DFT results

DyCu4Ag in F-43m, (100) surface, outermost layer 2 Cu, subsurface Dy by r²SCAN => work function 4.25 eV
4H-SiC in P6_3mc, Be dopant on a Si site (BeSi), on the 2b lattice site, (x, y, z) = (1/3, 2/3, 0.25) by r2SCAN with HSE06 band edges (remark: further charges may be stable) => transition level above valence band (-1/-2) 1.25 eV, transition level below conduction band (-1/-2) 1.90 eV [measured: SiC (phase not stated): defect level above the valence band 0.42 eV (for Be, Hall mobility, acceptor, one of two levels of double acceptor, simplified analysis, Hall measurements), defect level above the valence band 0.6 eV (for Be, acceptor, second of two levels, simplified model analysis, Hall measurements)]
polar orthorhombic HfO2 in Pca2_1, Cu_i diffusion, q=+2, unpaired electrons: 1 by r²SCAN => migration barrier (along [0 0 1]) 1.83 eV, upper bound on the migration barrier (within the (0 1 0) plane) 2.21 eV, upper bound on the migration barrier (in all three dimensions) 3.47 eV
RbBiSiS4 in P2_1/c, (10-2) surface, outermost layer Bi, subsurface 2 S, from the bulk band edges by HSE => electron affinity 3.28 eV